low-density non-crystalline InGaZnO₄ (mass density 5.24 g/cm³), O atom (bonded to 2 In, 1 Ga and 1 Zn; 3.42 Å from the defect) at interstitial H (charge -1; as a hydroxyl; nearest metals Zn at 2.4 Å, In at 2.6 Å, In at 3.0 Å, Ga at 3.2 Å and Ga at 3.2 Å) by LAK on r2SCAN geometries (remark: such values missed their lab check; a learned potential made the glass; metals trap two of the electrons, and in HSE06 such forms are almost never as stable as charge +1; includes a lasting rearrangement of the glass) → quadrupole coupling C_Q of ¹⁷O -3.26 MHz